Crystal & Space group & System & Functional & Theoretical band gap [eV] \\
\hline
TiSiC$_{2}$ & R3m, rhombohedral & pressurized to 3 GPa & r2SCANh & 2.1 \\
AuMnTiHf & P4mm, tetragonal & using the HfTiMnNi cell parameters & HSE & 0.0 \\